DFT results

formula & space group & case & theory & remark & result \\
\hline
gas-phase reaction e + Ru(CO)$_{4}$(OH$_{2}$) → CO⁺ + Ru(CO)$_{3}$(OH$_{2}$) + 2e & - & - & PBE0-D3(BJ)//ωB97X-D3(BJ) & not checked against measurements & thermochemical threshold at 0 K 15.14 eV \\
8-layer stack of BN in Ab Bc Ca Ab Bc Ca Ab Bc stacking & - & stacking sequence read from the bottom up, capital letters denote anions & r2SCAN+rVV10 & not checked against measurements & valence band edge E$_{v}$(K) relative to the vacuum above the top surface -5.228 eV; fraction of the VBM state localized on layer 1 from the bottom 100 %; fraction of the VBM state localized on layer 2 from the bottom 0.00 %; fraction of the VBM state localized on layer 3 from the bottom 0.00 %; fraction of the VBM state localized on layer 4 from the bottom 0.00 %; fraction of the VBM state localized on layer 5 from the bottom 0.00 % \\
a-TiO$_{2}$ with a surface OH coverage of 4.1 per nm² & - & reaction O-H* + Hf(MeCp)2Me2 → O-Hf(MeCp)2Me* + CH4 (Hf(MeCp)2Me2 = dimethylbis(methylcyclopentadienyl)hafnium), A = 1.46 nm² per cell & rev-vdW-DF2//r2SCAN+rVV10 & r2SCAN+rVV10 missed its lab check on barriers; one patch of a glass that a learned potential made & activation energy from the adsorbed state 0.28 eV; E$_{TS}$ relative to the separated reactants -0.77 eV \\
a-SiO$_{2}$ with a surface OH coverage of 4.1 per nm² & - & reaction O-H* + HfCl4 → O-HfCl3* + HCl at a full inhibitor layer of butyltrihydroxysilane (bound by Si(nBu)(OH)3 + H* → SiC4H11O2* + H2O; 2.8 per nm²), A = 1.45 nm² per cell & r2SCAN+rVV10 & one patch of a glass that a learned potential made; the slab has a lower form & d$_{TS}$(H–Cl), reacting atoms 1.39 Å; d$_{TS}$(Hf–O), reacting atoms 2.11 Å; d$_{TS}$(O–H), reacting atoms 1.47 Å; d$_{TS}$(Hf–Cl), reacting atoms 2.79 Å \\
monoclinic HfO2 & P21/c & C on O's site next to a vacancy of O, in its lowest form at each charge & DD-r2SCAN & not checked against measurements & lowest eigenvalue of the elastic dipole tensor in charge state 0 (positive for lattice expansion) 3.7 eV; intermediate eigenvalue of the elastic dipole tensor in charge state 0 (positive for lattice expansion) 5.7 eV; maximum eigenvalue of the elastic dipole tensor P$_{ij}$ for q = 0 (positive = expansive) 9.7 eV \\
Sn–F bond scission on electron attachment to gas-phase SnF giving Sn⁻ and neutral F & - & - & B2GP-PLYP-D3(BJ)//ωB97X-D3(BJ) & not checked against measurements & thermochemical threshold at 0 K 3.78 eV \\
AuAl$_{2}$ & #225 & $\mathrm{H_{i}}$, lowest-energy site, H coordinated by 1 Au and 2 Al & r2SCAN & - & lowest of the three local vibrational mode energies of H (host atoms fixed) 50 meV; energy quantum of the second-highest of the three localised hydrogen vibrations with the host held fixed 155 meV; highest of the three localised-mode energies of hydrogen (frozen host) 155 meV \\
gaseous C3F3 & - & name: trifluoropropargyl radical & r2SCAN-D4//ωB97X-D3(BJ) & not checked against measurements & vertical ionisation energy (VIE) 9.18 eV; vertical EA 0.86 eV; vertical detachment energy of the anion 2.66 eV \\
beta-Ga$_{2}$O$_{3}$ & - & $\mathrm{Cr_{Ga}}$, charge 0, spin 3/2, on the Ga site with 6 O at a mean 2.00 Å, about Cs symmetry, nucleus: Ga with 4 O at 1.83 to 1.87 Å, 3.34 Å from the atom with the most spin, mean of 2 alike & HSE06 & the isotropic part lacks core polarization & ⁶⁹Ga A-tensor eigenvalue of least magnitude 6.68 MHz; ⁶⁹Ga principal hyperfine coupling constant (second largest in magnitude) 6.97 MHz; ⁶⁹Ga A-tensor eigenvalue of largest magnitude 9.18 MHz \\
F-decorated O vacancy near the interface of amorphous HfO$_{2}$ on amorphous In$_{2}$O$_{3}$ & - & at a depth of 0.0 Å in amorphous HfO$_{2}$ from interface 1 & HISS & one site in one model; a lower structure may be missing; not checked against measurements & defect passivation energy, F$_{2}$ molecule reference, mid-gap Fermi level of amorphous In$_{2}$O$_{3}$ (negative = energy released) -3.47 eV; passivation reaction energy with HF as source and 1/2 H$_{2}$ as by-product, E$_{F}$ at mid-gap of amorphous In$_{2}$O$_{3}$ (negative if exothermic) -0.42 eV \\
a-Al$_{2}$O$_{3}$ with a surface OH coverage of 7.2 per nm² & - & reaction [C8H17S]* + Mo(CO)6 → [C8H17S]Mo(CO)5* + CO at a full inhibitor layer of 1-octanethiol (bound by OctSH + OH* → C8H17S* + H2O; 4.5 per nm²), A = 1.11 nm² per cell & optB88-vdW//r2SCAN+rVV10 & not checked against measurements; one patch of a glass that a learned potential made; the separated products may be too high; the slab has a lower form & reaction energy to the fully separated products, referenced to the separated reactants 1.68 eV \\
missing oxygen atom in amorphous Ga-Zn oxide with an Ga-to-Zn atomic ratio of 1:2 & - & sample #2, 156 atoms & HSE06 (relaxed in HSE06) & a learned potential made the glass; not checked against measurements; the RPA puts such levels lower in energy; corrected for the glass's own relaxation & trap depth below E$_{C}$ of the (+2/0) level, with the energetically preferred site taken for each charge -0.13 eV \\
4H-SiC(11-20) slab with H atoms on the remaining surface sites & - & band of the bend of SiH bonded to three C (the highest in wavenumber of 3 such; one mode per cell) at the reacting site after the step SiH4(g) → SiH3* + H* (at two bonded surface atoms (bare Si and bare C)), in-plane cell area of 1.1 nm² & r2SCAN+rVV10 & the product may have lower forms & band composition (share of the assigned motion) 66 % \\
rutile SnO$_{2}$ & #136 & vacant O lattice site, neutral defects at 1e20 cm⁻³ & HSE06 (partly with r2SCAN force constants) + T-matrix and Boltzmann transport & the same calculation in r2SCAN missed its lab check; a lower structure may have been missed; this charge state may not be the stable one & mean phonon relaxation rate due to defect scattering at 1.5 THz 19 ns⁻¹; mean phonon relaxation rate due to defect scattering at 2 THz 180 ns⁻¹; mean phonon relaxation rate due to defect scattering at 3 THz 65 ns⁻¹; mean phonon relaxation rate due to defect scattering at 4 THz 65 ns⁻¹; mean phonon relaxation rate due to defect scattering at 6 THz 46 ns⁻¹; mean phonon relaxation rate due to defect scattering at 8 THz 71 ns⁻¹ \\
Cu$_{2}$O(100) with bridging OH at an areal density of 5.6/nm², standing in for copper's native oxide & - & HfCl4 adsorbed on a full inhibitor layer of butanethiol (bound by BuSH + OH* → C4H9S* + H2O; 5.6 per nm²), less one molecule per cell,, A = 1.43 nm² per cell & HSE06-D3(BJ)//r2SCAN+rVV10 & not checked against measurements & molecular adsorption energy (negative if bound) -0.49 eV \\
low-density amorphous InGaZnO$_{4}$ (5.24 g/cm³) & - & In atom (bonded to 6 O; 3.64 Å from the defect) at an O vacancy holding one H (charge -1; as H on metal; the missing O was bonded to 1 In, 2 Ga and 1 Zn; nearest metals Zn at 1.6 Å, In at 2.0 Å, Ga at 2.3 Å, In at 3.2 Å and Ga at 3.4 Å) & HSE06 on r2SCAN geometries & such values missed their lab check, which had only other elements; a learned potential made the glass; it may ionize in a larger cell; metals trap two of the electrons, and in HSE06 such forms are almost never as stable as charge +1 & C_Q(¹¹⁵In) 283 MHz \\